crystal; space group; case; method; remark; result; measured
Sn4SSe7; Pm; I substituting for Se (site 4 of 7), 1 in 14; MACE-MPA-0 (machine-learned potential); doubtful: it includes the strain energy of another functional's geometry; substitution energy -0.17 eV; -
Si6GeCSn4; Pm, monoclinic; -; r²SCAN; -; "lattice constant a 5.667 Å; lattice constant b 3.850 Å; lattice constant c 12.25 Å; β of the conventional cell 90.21 °"; -
pyrite-type ruthenium ditelluride; -; (001) surface, 12.8 Å film; r²SCAN; -; electron affinity 4.49 eV; -
Ga2Sc3InN6; Cm, monoclinic; -; GGA-PBEsol; -; "density 6.019 g/cm³; mean distance to the nearest neighbour 2.164 Å; lattice constant a 16.24 Å; lattice constant b 3.131 Å; lattice constant c 5.424 Å; β of the conventional cell 108.7 °"; -
greenockite (cadmium sulfide); -; (10-10) surface, 14.3 Å film; PET-OMAD-S+D3(BJ) (machine-learned potential); -; surface energy 0.61 J/m²; -
BST50; R3m, rhombohedral; -; B3LYP; -; "calculated widest gap near the Fermi level 4.155 eV; calculated gap between filled and empty levels 4.155 eV"; Ba0.5Sr0.5TiO3 (alloy, Pm-3m): optical gap = 3.96 eV (film)
PtPdAuIn; Pmm2, orthorhombic; -; PET-MAD-S 1.6 (machine-learned potential); -; formation energy -0.37 eV per atom; -
2H-niobium disulfide; -; -; rVV10; -; density of states within about 0.2 eV of the Fermi level 0.961 states/eV per atom; -